DFT results

compound; case; method; γ_surf [J m-2]
4H-zinc sulphide; (101̄0) surface plane, 10.0 Å thin film; Stillinger-Weber (force field); 1.03